Computed values

| formula | symmetry | system | method | remark | result |
|---|---|---|---|---|---|
| one Ru atom on suspended single-layer 1H-WSe2 containing one W vacancy | - | - | RPBE on r2SCAN+rVV10 geometries | not checked against measurements; the saddle is unconfirmed; leaving the opening costs more | ΔE‡ for passage through the sheet from the most stable site 5.40 eV |
| CoH* + H* -> Co* + H2* on CoSi(100) (Co/Si termination) | - | - | harmonic transition-state theory on r2SCAN+rVV10//rev-vdW-DF2 | the same calculation in rev-vdW-DF2 missed its lab check on barriers; the energy of spin polarization is rev-vdW-DF2's; no saddle was found on the path; the slab's lower magnetic state isn't used | log10(k_f/s⁻¹) at 200 °C, per site at unit coverages 9.1; log10(k_f/s⁻¹) at 300 °C, per site at unit coverages 10.0; log10(k_f/s⁻¹) at 400 °C, per site at unit coverages 10.7; 300 °C reverse rate constant per site at unit coverages, log10(k/s⁻¹) 12.1 |
| a free-standing (101) film of 3 cation layers cut from tetragonal (P42/nmc) Hf0.5Zr0.5O2 | - | indexed on a 3.6 × 3.6 × 5.2 Å cell, Hf and Zr in alternate planes, bare | r2SCAN+rVV10 | not checked against measurements; it may have no barrier to the lower form; only metastable; the k-mesh can miss a band edge | IE (higher-E_vac face) 7.17 eV; ionization energy of the surface with the lower vacuum level 7.13 eV; higher-vacuum-level-side electron affinity 2.76 eV; electron affinity (EA) on the lower-vacuum-level side 2.71 eV; calculated E_g (counting any surface states) 4.41 eV |
| exchange reaction SiF4(g) + Zn(C2H5)2(g) → SiF3CH2CH3(g) + Zn(C2H5)F(g) | - | - | transition-state theory with Eckart tunneling on r2SCAN-D4//ωB97X-D3(BJ) | not checked against measurements | log10 k at 100 °C (high-pressure limit, k in cm³ molecule⁻¹ s⁻¹) -25.1; log10 k at 200 °C (high-pressure limit, k in cm³ molecule⁻¹ s⁻¹) -22.9; log10 k at 300 °C (high-pressure limit, k in cm³ molecule⁻¹ s⁻¹) -21.5; log10 k at 400 °C (high-pressure limit, k in cm³ molecule⁻¹ s⁻¹) -20.4 |
| isolated neutral C–Ta diatomic system | - | lowest electronic state found, head-on collision, by centre-of-mass energy | scalar-relativistic CCSD(T) | not checked against measurements; lacks spin-orbit coupling, which matters here | r_min(E = 1 eV) 1.341 Å; r_min(E = 3 eV) 1.299 Å; r_min(E = 10 eV) 1.198 Å; r_min(E = 30 eV) 1.046 Å; r_min(E = 100 eV) 0.835 Å |
| gaseous SnMe(OMe)2 | - | name: dimethoxo(methyl)tin | ωB97M-V//ωB97X-D3(BJ) | - | cation relaxation energy (E_relaxed − E_neutral geometry) -1.02 eV; energy of the relaxed anion relative to the anion at the neutral geometry -0.64 eV |
| Al | Fm-3m | W-N pair (W on Al's site and interstitial N), 108-site supercell, 4.29 Å apart, sharing 1 host neighbour, N beside 4 Al | RPBE on rescaled r2SCAN geometries | not checked against measurements; takes r2SCAN's k-mesh correction, which is too large for this functional; the interaction reaches far, so further shells and periodic images may matter; may not be converged with the k-mesh | E_b (positive if bound) 0.152 eV |
| amorphous InGaZnO4 with a low mass density of 4.75 g cm⁻³ | - | O atom (bonded to 2 Ga and 1 Zn; 2.83 Å from the defect) at an O vacancy holding one H (charge +1; as H on metal; the missing O was bonded to 2 In and 1 Ga; nearest metals Ga at 1.7 Å, In at 2.0 Å, In at 2.4 Å, Ga at 3.3 Å and Zn at 3.8 Å) | r²SCAN | not checked against measurements; a learned potential made the glass; without the cell's charged background, about 0.2 eV higher per unit of positive charge; with the core hole its sign may differ | initial-state O 1s core-level binding energy shift relative to the O average in the defect-free film 0.03 eV; O 1s BE shift (initial state only, same atom, defective minus pristine) 0.17 eV |
| complexation equilibrium [Mg(H2O)6]²⁺ + Cl⁻ ⇌ [MgCl(H2O)5]⁺ + H2O in water | - | - | ωB97M-V/SMD//B3LYP-D4 with 12 explicit outer waters | this method missed its lab check; the method's mean absolute error on like measurements is 1.8 log units | lg K for complex formation at 25 °C -1.8; standard Gibbs energy of reaction (Δ_rG°) at 25 °C 10.2 kJ/mol |
| otherwise clean Si(001)-2x1 strained in plane by +1.5% | - | reaction BH2* → BH* + H* (decomposition of an adsorbed fragment; the group's H moves to a surface Si atom that is three or more bonds from its site, and its B atom bonds to a surface Si atom that is two bonds from its site) at the two atoms of one dimer (Si-BH2 and Si-H), 2.44 nm² cell | HSE06-D3(BJ)//r2SCAN+rVV10 | not checked against measurements; a bare dimer is flat rather than buckled in some state; on this stretched face a flat dimer may be lower; other bonds change too; the surface rearranged as it relaxed | net energy change on reaction, ΔE -0.60 eV |
| α-quartz SiO2 | P3221 | Mg on Si's site next to interstitial F, charge -2, spin 1/2, about C1 symmetry, nucleus: O with 1 Si at 1.67 Å and 1 Mg at 2.19 Å, part of the defect and with the most spin | PBEsol on HSE06 geometries | - | isotropic ¹⁷O hyperfine constant A_iso -26.2 MHz; anisotropic ¹⁷O hyperfine coupling constant b (A∥ = a + 2b) -116 MHz; C_Q(¹⁷O) -11.4 MHz; net unpaired spin inside the atomic Voronoi polyhedron 0.751 electrons |
| SiC | F-43m, No. 216 | in tension along [111], other stresses relaxed | r²SCAN | - | lateral strain normal to both the tensile axis and [1-10] at 15% elongation -0.5 %; lateral strain normal to both the tensile axis and [1-10] at 17.5% elongation -0.4 % |
| free-standing (110) slab of monoclinic (P21/c) ZrO2 with 8 cation layers | - | with 1 × (O replaced by 2 F) on each face per 39 Å² cell | r2SCAN on r2SCAN+rVV10 geometries | not checked against measurements | surface energy (mean of both faces, relative to the crystal and free HF and H2O at 0 K) 0.33 J/m2; energy with respect to the bulk monoclinic (P21/c) phase and isolated HF and H2O molecules at 0 K 98.3 meV per cation; reaction energy ΔE_r of the pristine film with HF, releasing H2O, per O replaced by 2 F (negative if favourable) -2.802 eV; abs. face-to-face vacuum-level offset 0.00 eV |
| gaseous PtO(OH) | - | name: hydroxooxoplatinum | PBE0-D3(BJ)//ωB97X-D3(BJ) | not checked against measurements; the double hybrid and the other functionals disagree | ionization energy (adiabatic) 9.89 eV |
| SiO2 on a 4H-SiC(11-20) substrate | - | model's 2 Si atoms bonded to three C and one H in the 4H-SiC in a stack | PBEsol on HSE06 geometries | atoms' shifts narrowly missed their lab check; one small model of the interface; the frozen core made Si's shifts 12% too large in test molecules | mean initial-state Si 2p binding-energy shift (relative to the mean line inside the 4H-SiC) -0.49 eV; lowest initial-state Si 2p binding-energy shift (relative to the mean line inside the 4H-SiC) -0.54 eV; highest initial-state Si 2p binding-energy shift (relative to the mean line inside the 4H-SiC) -0.45 eV |
| lone W adatom at a step of Mo(110) whose edge runs along a close-packed row | - | - | RPBE | the same calculation in r2SCAN+rVV10 missed its lab check on metal adatoms | ΔE_ads at the bottom of the step, from the free atom (negative for exothermic adsorption) -6.599 eV |
| AlN(10-10), with one NH2 on each top Al and one H on each top N | - | Si atom (in C3H9Si; bonded to 3 C, and to N of the surface) of the adsorbed product of the step N-H* + SiMe3(NMe2) → N-SiMe3* + HNMe2, coverage 1.08 per nm² | r2SCAN ΔSCF on r2SCAN+rVV10 geometries | not checked against measurements; the product may have lower forms | Si 2p3/2 XPS chemical shift vs. Si bonded to N and 3 C in gas-phase DMATMS -1.20 eV; initial-state part of the Si 2p3/2 shift (relative to Si bonded to N and 3 C in gaseous SiMe3(NMe2)) -0.20 eV; final-state (screening) part of the Si 2p3/2 shift (relative to Si bonded to N and 3 C in gaseous SiMe3(NMe2)) -1.00 eV |
| aqueous [Cu(C2H4NO2)2]⁻ | - | distorted T-shaped, singlet, ligand bound by 2 amine N and 1 carboxyl O; ligand, in any protonation state: glycinate | ωB97M-V/SMD//B3LYP-D4 with no outer waters | - | highest occupied molecular orbital (HOMO) energy -8.235 eV; LUMO level (possibly a diffuse orbital) 0.893 eV; ΔE_solv (continuum model) -398.1 kJ/mol; dipole moment μ about the centre of mass 22.19 D |
| β-Si3N4(0001) terminated with 6.0 NH2/nm² and 6.0 NH/nm² | - | etch step (*N)2(*NH)SiF + H2O(g) → (*N)(*NH)SiF(OH) + *NH (H2O breaking the Si-N back bond (to *N)), 1.50 nm² cell | r2SCAN+rVV10 | - | Si-O separation at the saddle point (bond formed in the reaction) 1.87 Å; N-H separation at the saddle point (bond formed in the reaction) 1.26 Å; interatomic O-H distance in the activated complex (bond cleaved by the reaction) 1.33 Å; interatomic Si-N distance in the activated complex (bond cleaved by the reaction) 1.89 Å; lower bound on the magnitude of the transition-state imaginary frequency 1247 cm-1 |
| SiI2CH3* → CH3* + SiI2* on Si-terminated Mo3Si(110) | - | - | harmonic transition-state theory on optB88-vdW//rev-vdW-DF2 | the same calculation in rev-vdW-DF2 missed its lab check on barriers | log10(k_1/s⁻¹), forward step, T = 200 °C -3.2; log10(k_1/s⁻¹), forward step, T = 300 °C -0.5; log10(k_1/s⁻¹), forward step, T = 400 °C 1.5; 300 °C reverse rate constant per site at unit coverages, log10(k/s⁻¹) 1.8 |
| Be-substituted wurtzite ZnO (41.7% cation-site substitution) | - | stress-free, one quasi-random Zn28Be20O48 cell, uniform polarization reversal through the layered hexagonal structure | r2SCAN+rVV10 | - | volume per cation site at the transition state 19.62 Å³; c/a (TS) 1.558; calculated E_g (at the transition state) 2.59 eV |
| gaseous PH2(NMe2) | - | name: (dimethylamino)phosphine | ωB97M-V without VV10//ωB97X-D3(BJ) | - | molecular dipole moment 1.32 D |
| amorphous gallium-zinc oxide (2:1 Ga:Zn) | - | Ga atom (bonded to 4 O; 2.37 Å from the defect) at an O vacancy holding one H (charge +1; as H on metal; the missing O was bonded to 2 Ga and 2 Zn; nearest metals Ga at 1.8 Å, Zn at 2.1 Å, Ga at 2.4 Å, Zn at 2.6 Å and Ga at 3.4 Å) | LAK on r2SCAN geometries | such values missed their lab check; a learned potential made the glass; the sign means little, as η is near 1 | C_Q (e²qQ/h) of ⁷¹Ga -23.7 MHz |
| gaseous Nb(OEt)⁻ | - | quartet, anion of: ethoxoniobium | B2GP-PLYP-D3(BJ)//ωB97X-D3(BJ) | spin-contaminated | ΔE(quartet → sextet) excluding zero-point energy 0.44 eV |